Simulation summary

PdPt5Ag2 in Immm, -1.6% uniaxial strain along [001] by r2SCAN meta-GGA -> density of states within about 0.2 eV of the Fermi level 0.870 states/eV per atom, energy relative to the unstrained cell 1.687 meV/atom, uniaxial stress, positive in tension -2.199 GPa
LaHf3 in Cmmm by BEEF-vdW -> density of states within about 0.2 eV of the Fermi level 1.370 states/eV per atom, mean Fermi velocity 3.424 10⁵ m/s
Sc2SeP in R-3m by SCAN+rVV10 -> density of states within about 0.2 eV of the Fermi level 0.382 states/eV per atom, mean Fermi velocity 5.692 10⁵ m/s
MgSn in Pm-3m, on the lattice of InSn by r2SCAN meta-GGA -> density of states within about 0.2 eV of the Fermi level 0.490 states/eV per atom, Drude plasma energy (mean over directions) 9.606 eV, resistivity times mean free path, ρλ (mean over directions) 7.743 10⁻¹⁶ Ω m²
SiSn in R-3m, +0.5% uniaxial strain along [0001] by DFT (PBEsol) -> density of states within about 0.2 eV of the Fermi level 0.265 states/eV per atom, mean Fermi velocity 4.818 10⁵ m/s, energy relative to the unstrained cell 0.202 meV/atom, uniaxial stress, positive in tension 0.461 GPa
SrGaB2O6 in R-3, +1% equibiaxial strain in (0001), other strain components zero by DFT (PBEsol) -> density of states within about 0.2 eV of the Fermi level 0.727 states/eV per atom, energy relative to the unstrained cell 2.199 meV/atom, mean in-plane stress, positive in tension 2.905 GPa
Hf2NiAl3 in R-3m by HSE06 hybrid DFT -> density of states within about 0.2 eV of the Fermi level 0.537 states/eV per atom
Mo2SnC in P-6m2 by SCAN -> density of states within about 0.2 eV of the Fermi level 0.695 states/eV per atom, mean Fermi velocity 4.652 10⁵ m/s
Pd7Au in Fm-3m by DFT-LDA -> density of states within about 0.2 eV of the Fermi level 1.671 states/eV per atom
BaPd2Au4 in I4/mmm by HSE06 hybrid DFT -> density of states within about 0.2 eV of the Fermi level 0.233 states/eV per atom
YScPdCu in F-43m by HISS -> density of states within about 0.2 eV of the Fermi level 0.553 states/eV per atom, mean Fermi velocity 6.649 10⁵ m/s, shear modulus (Hill average) 26.37 GPa, Young's modulus (Hill average) 72.14 GPa, elastic constant C11 141.5 GPa, elastic constant C12 65.61 GPa
Cu3PSe4 in P-43m by MGGAC -> density of states within about 0.2 eV of the Fermi level 0.270 states/eV per atom